Simulation summary

With SevenNet-0+D3(BJ) (machine-learned potential), we obtain for Hf2S6Zr [No. 162] a c44 of 12.48 GPa and a VRH Poisson's ratio of 0.269.